crystal & space group & case & method & remark & result & measured \\
\hline
hexagonal Sc$_3$Si$_5$ & P-62m & - & MACE-MPA-0 (machine-learned potential) & - & bulk modulus 92 GPa & - \\
monoclinic Tl$_2$TiBr$_6$ & C2/m & in the unit cell of Tl$_2$ZrBr$_6$ & M05-2X & - & calculated band gap 5.38 eV & - \\
tetragonal MgHg$_2$ZnTe$_4$ & I-42m & - & PBEsol & - & volume 32.4 Å³ per atom & - \\
orthorhombic LuTaO$_4$ & Cmc2$_1$ & - & OFR2 & - & hole mass (harmonic mean over directions) 1.904 m_e & - \\
rhombohedral LaNiAl$_4$Ge$_2$ & R-3m & biaxial ε$_∥$ = +1%, (0001) plane & HISS+SOC & - & calculated band gap 0.00 eV & - \\
rhombohedral Rb$_2$AuBr & R-3m & - & r2SCAN & - & hole mass (harmonic mean over directions) 3.265 m_e & - \\
CsCl-type CoSi & Pm-3m & strained +4.5% in shear between [001] and [110] & PBEsol & - & density of states within about 0.2 eV of the Fermi level 0.893 states/eV per atom; mean Fermi velocity 2.540 10⁵ m/s; spin polarisation near the Fermi level -54.49 %; largest spin moment on one atom 0.484 μB; energy relative to the unstrained cell 5.350 meV/atom; shear stress 3.716 GPa & - \\
tetragonal ScNaTe$_2$ & P-42$_1$m & in the unit cell of ScAgTe$_2$ & r2SCAN & without LO-TO splitting & highest zone-center phonon frequency 276 cm⁻¹ & - \\
tetragonal CsLiCdTe$_2$ & I-4m2 & - & HSE06 & - & calculated smallest direct gap 2.377 eV & - \\
tetragonal KBa$_2$SbO & P4/mmm & - & PBEsol & - & lowest optical phonon at the zone centre (negative if imaginary) 34.43 cm⁻¹ & - \\
L12 MnNi3 & Pm-3m & - & optB88-vdW & - & density of states within about 0.2 eV of the Fermi level 1.090 states/eV per atom; mean Fermi velocity 2.460 10⁵ m/s; spin polarisation near the Fermi level 4.73 %; largest spin moment on one atom 3.169 μB & ordered moment 3.2 μB (for Mn, ordered alloy) \\
tetragonal La$_6$Zn$_4$AlIn & I4/mmm & - & HSE06 & doubtful: it includes the strain energy of another functional's geometry & formation energy -0.39 eV per atom & - \\
Mg2Zn2SnGeO8 & C2/m & - & rigid-ion Morse (force field) & - & shear modulus (Hill average) 73.02 GPa; Young's modulus (Hill average) 190.2 GPa; highest zone-centre vibration of the computed cell 815.7 cm⁻¹; energy of mixing from MgZnSnO4 and MgZnGeO4 in the Imma structure 10.39 meV/atom; Poisson's ratio (Hill average) 0.302; longitudinal speed of sound in a polycrystal 6.897 km/s & - \\
monoclinic Y$_2$B$_2$O$_4$SeS & Cm & - & PBEsol & - & static dielectric constant 10.2 & - \\
tetragonal CuHf$_2$Bi$_3$ & P-4m2 & - & LDA & - & density of states within about 0.2 eV of the Fermi level 0.622 states/eV per atom & - \\
tetragonal Hf$_3$Zn$_2$Ga & P4/mmm & - & LAK & - & formation energy -0.22 eV per atom & - \\
tetragonal RbNa$_2$TaSe$_4$ & I-42m & - & revPBE0 & - & calculated band gap 3.65 eV & - \\
monoclinic BaRuCdH$_6$ & Cm & - & MS2 & - & calculated smallest direct gap 1.661 eV & - \\
tetragonal Ba$_2$Ag$_2$SeTeH$_2$ & P4mm & - & r2SCAN & - & volume 23.6 Å³ per atom & - \\
CsClF2 & Pnnm & - & PET-MAD-S 1.6 (machine-learned potential) & - & shear modulus (Hill average) 5.86 GPa; Young's modulus (Hill average) 15.26 GPa; Poisson's ratio (Hill average) 0.303; longitudinal speed of sound in a polycrystal 2.519 km/s; transverse speed of sound in a polycrystal 1.340 km/s; elastic Debye temperature 150.0 K & - \\
tetragonal BaCrNiAs$_2$ & I-4m2 & biaxial ε$_∥$ = +2.4%, (100) plane & LDA & - & density of states within about 0.2 eV of the Fermi level 0.596 states/eV per atom; spin polarisation near the Fermi level 67.01 %; largest spin moment on one atom 2.126 μB & - \\
ZrMo2N3 & P4/nmm & - & mBEEF & - & volume 10.6 Å³ per atom & - \\
tetragonal CsLiWO$_4$ & I-4 & - & PBEsol & - & formation energy -2.28 eV per atom & - \\
BaCu3In & I4mm & - & vdW-DF3-opt2 & - & volume 21.1 Å³ per atom & - \\
tetragonal Sc$_2$ZrTiAg$_8$ & I4/mmm & - & PET-OMat-S (machine-learned potential) & - & bulk modulus 96 GPa & - \\
triclinic NaSeO$_4$ & P-1 & - & r2SCAN & - & elastic Debye temperature 305.5 K & - \\
hexagonal TiSe$_2$ & P6$_3$mc & +1.6% biaxial strain parallel to (0001), zero out-of-plane strain & r2SCAN+D3(BJ) & - & density of states within about 0.2 eV of the Fermi level 0.247 states/eV per atom; energy relative to the unstrained cell 5.215 meV/atom; mean in-plane stress, positive in tension 2.220 GPa & - \\
tetragonal Mn$_3$Si & P4/mmm & - & PBEsol & - & density of states within about 0.4 eV of the Fermi level 1.251 states/eV per atom & - \\
orthorhombic Ta$_2$NbPt$_3$Al$_6$ & Cmmm & - & r2SCAN & - & mean distance from Ta to its 12 nearest neighbours 2.875 Å & - \\
Heusler Co2FeSn & Fm-3m & - & PBEsol & - & formation energy -0.02 eV per atom & - \\
CoPdNi2 & R3m & - & LDA+SOC & - & calculated band gap 0.00 eV & - \\
AgInTe2 & I-42d & -1.6% biaxial strain in the (100) plane & r2SCAN+SOC & - & energy relative to the unstrained cell 2.254 meV/atom; mean in-plane stress, positive in tension -0.668 GPa & - \\